Within DFT-r2SCAN, an H on metal at interstitial H (charge -1) in a-GaZnO (Ga:Zn = 1:2) (remark: such values missed their lab check, which had only other elements; a learned potential made the glass; some sites include a lasting rearrangement of the glass; most sites probably have a lower form) is found to have a magnitude of the ²H NQCC C_Q, 8-site average of 0.059 MHz, a smallest absolute ²H quadrupole coupling constant C_Q among 8 sites of 0.040 MHz, a ²H nuclear quadrupole coupling constant C_Q (absolute value, maximum over 8 sites) of 0.079 MHz and a 1σ variation over 8 sites in the unsigned ²H NMR quadrupolar coupling C_Q of 0.011 MHz.
Within LAK on r2SCAN geometries, a hydroxyl's H at interstitial H (charge +1) in amorphous In-Ga-Zn oxide (In:Ga:Zn = 3:1:1) (remark: such values missed their lab check, which had only other elements; a learned potential made the glass; some sites include a lasting rearrangement of the glass) is found to have a magnitude of the ²H NQCC C_Q, 16-site average of 0.251 MHz, a smallest absolute ²H quadrupole coupling constant C_Q among 16 sites of 0.176 MHz, a ²H nuclear quadrupole coupling constant C_Q (absolute value, maximum over 16 sites) of 0.300 MHz and a 1σ variation over 16 sites in the unsigned ²H NMR quadrupolar coupling C_Q of 0.038 MHz.
Within LAK on r2SCAN geometries, a hydroxyl's H at interstitial H (charge +1) in amorphous indium gallium zinc oxide with an atomic ratio of In:Ga:Zn = 1:2:1 (remark: such values missed their lab check, which had only other elements; a learned potential made the glass; some sites include a lasting rearrangement of the glass) is found to have a magnitude of the ²H NQCC C_Q, 15-site average of 0.254 MHz, a smallest absolute ²H quadrupole coupling constant C_Q among 15 sites of 0.180 MHz, a ²H nuclear quadrupole coupling constant C_Q (absolute value, maximum over 15 sites) of 0.311 MHz and a 1σ variation over 15 sites in the unsigned ²H NMR quadrupolar coupling C_Q of 0.038 MHz.
A hydroxyl's H at interstitial H (charge -1; with two electrons trapped on metals) in a-InGaO (In:Ga = 3:1) was studied in DFT-r2SCAN (remark: such values missed their lab check, which had only other elements; a learned potential made the glass; most sites may ionize in a larger cell; some sites aren't minima in HSE06; some sites include a lasting rearrangement of the glass; most sites are probably less stable than at charge +1), where its magnitude of the ²H NQCC C_Q, 15-site average equals 0.242 MHz, its smallest absolute ²H quadrupole coupling constant C_Q among 15 sites equals 0.098 MHz, its ²H nuclear quadrupole coupling constant C_Q (absolute value, maximum over 15 sites) equals 0.300 MHz, its 1σ variation over 15 sites in the unsigned ²H NMR quadrupolar coupling C_Q equals 0.056 MHz, its size of the quadrupole coupling C_Q of ²H (mean over the 6 sites where its O is bonded to 2 In) equals 0.265 MHz and its size of the quadrupole coupling C_Q of ²H (mean over the 5 sites where its O is bonded to 3 In) equals 0.196 MHz.
Within HSE06 on r2SCAN geometries, an H on metal at an O vacancy holding one H (charge -1; with two electrons trapped on metals) in amorphous indium gallium zinc oxide with an atomic ratio of In:Ga:Zn = 3:2:1 (remark: such values missed their lab check, which had only other elements; a learned potential made the glass; most sites may ionize in a larger cell; some sites include a lasting rearrangement of the glass; most sites are probably less stable than at charge +1) is found to have a magnitude of the ²H NQCC C_Q, 6-site average of 0.060 MHz, a smallest absolute ²H quadrupole coupling constant C_Q among 6 sites of 0.024 MHz, a ²H nuclear quadrupole coupling constant C_Q (absolute value, maximum over 6 sites) of 0.089 MHz and a 1σ variation over 6 sites in the unsigned ²H NMR quadrupolar coupling C_Q of 0.021 MHz.
Within HSE06 on r2SCAN geometries, a hydroxyl's H at an O vacancy holding two H (charge +2) in amorphous indium gallium zinc oxide with an atomic ratio of In:Ga:Zn = 2:1:2 (remark: such values missed their lab check, which had only other elements; a learned potential made the glass; some sites aren't minima in HSE06) is found to have a magnitude of the ²H NQCC C_Q, 4-site average of 0.197 MHz, a smallest absolute ²H quadrupole coupling constant C_Q among 4 sites of 0.153 MHz, a ²H nuclear quadrupole coupling constant C_Q (absolute value, maximum over 4 sites) of 0.236 MHz and a 1σ variation over 4 sites in the unsigned ²H NMR quadrupolar coupling C_Q of 0.037 MHz.
A hydroxyl's H at interstitial H (charge +1) in amorphous In-Ga oxide (In:Ga = 1:1) was studied in HSE06 on r2SCAN geometries (remark: such values missed their lab check, which had only other elements; a learned potential made the glass; some sites include a lasting rearrangement of the glass), where its size of the quadrupole coupling C_Q of ²H (mean over the 3 sites where its O is bonded to 3 In) equals 0.253 MHz and its magnitude of the ²H NQCC C_Q, 4-site average for O–H groups bound through O to 1 In and 1 Ga equals 0.186 MHz.
An H on metal at an O vacancy holding two H (charge 0) in amorphous In-Ga-Zn oxide (In:Ga:Zn = 2:1:1) was studied in HSE06 on r2SCAN geometries (remark: such values missed their lab check, which had only other elements; a learned potential made the glass; some sites include a lasting rearrangement of the glass), where its magnitude of the ²H NQCC C_Q, 12-site average equals 0.060 MHz, its smallest absolute ²H quadrupole coupling constant C_Q among 12 sites equals 0.027 MHz, its ²H nuclear quadrupole coupling constant C_Q (absolute value, maximum over 12 sites) equals 0.092 MHz and its 1σ variation over 12 sites in the unsigned ²H NMR quadrupolar coupling C_Q equals 0.023 MHz.
A hydroxyl's H at interstitial H (charge -1; with two electrons trapped on metals) in amorphous In-Ga-Zn oxide (In:Ga:Zn = 2:3:1) was studied in DFT-r2SCAN (remark: such values missed their lab check, which had only other elements; a learned potential made the glass; some sites may ionize in a larger cell; some sites include a lasting rearrangement of the glass; most sites are probably less stable than at charge +1), where its magnitude of the ²H NQCC C_Q, 8-site average equals 0.214 MHz, its smallest absolute ²H quadrupole coupling constant C_Q among 8 sites equals 0.180 MHz, its ²H nuclear quadrupole coupling constant C_Q (absolute value, maximum over 8 sites) equals 0.279 MHz and its 1σ variation over 8 sites in the unsigned ²H NMR quadrupolar coupling C_Q equals 0.030 MHz.
A hydroxyl's H at an O vacancy holding two H (charge +2) in amorphous InGaZnO4 (cooled at 3 K/ps) was studied in LAK on r2SCAN geometries (remark: such values missed their lab check, which had only other elements; a learned potential made the glass; some sites include a lasting rearrangement of the glass), where its magnitude of the ²H NQCC C_Q, 7-site average equals 0.250 MHz, its smallest absolute ²H quadrupole coupling constant C_Q among 7 sites equals 0.193 MHz, its ²H nuclear quadrupole coupling constant C_Q (absolute value, maximum over 7 sites) equals 0.296 MHz and its 1σ variation over 7 sites in the unsigned ²H NMR quadrupolar coupling C_Q equals 0.034 MHz.
Within DFT-r2SCAN, an H on metal at interstitial H (charge -1) in a-GaZnO (Ga:Zn = 1:5) (remark: such values missed their lab check, which had only other elements; a learned potential made the glass; some sites include a lasting rearrangement of the glass; most sites probably have a lower form) is found to have a magnitude of the ²H NQCC C_Q, 8-site average of 0.062 MHz, a smallest absolute ²H quadrupole coupling constant C_Q among 8 sites of 0.038 MHz, a ²H nuclear quadrupole coupling constant C_Q (absolute value, maximum over 8 sites) of 0.074 MHz, a 1σ variation over 8 sites in the unsigned ²H NMR quadrupolar coupling C_Q of 0.013 MHz, a size of the quadrupole coupling C_Q of ²H (mean over the 3 sites where it's bonded to 2 Zn) of 0.064 MHz and a size of the quadrupole coupling C_Q of ²H (mean over the 3 sites where it's bonded to 3 Zn) of 0.056 MHz.
An H on metal at an O vacancy holding one H (charge -1; with two electrons trapped on metals) in amorphous indium gallium zinc oxide with an atomic ratio of In:Ga:Zn = 1:3:2 was studied in HSE06 on r2SCAN geometries (remark: such values missed their lab check, which had only other elements; a learned potential made the glass; some sites may ionize in a larger cell; some sites aren't minima in HSE06; some sites include a lasting rearrangement of the glass; most sites are probably less stable than at charge +1), where its magnitude of the ²H NQCC C_Q, 17-site average equals 0.065 MHz, its smallest absolute ²H quadrupole coupling constant C_Q among 17 sites equals 0.038 MHz, its ²H nuclear quadrupole coupling constant C_Q (absolute value, maximum over 17 sites) equals 0.091 MHz, its 1σ variation over 17 sites in the unsigned ²H NMR quadrupolar coupling C_Q equals 0.016 MHz, its size of the quadrupole coupling C_Q of ²H (mean over the 5 sites where it's bonded to 1 Ga) equals 0.076 MHz and its size of the quadrupole coupling C_Q of ²H (mean over the 3 sites where it's bonded to 1 Ga and 1 Zn) equals 0.059 MHz.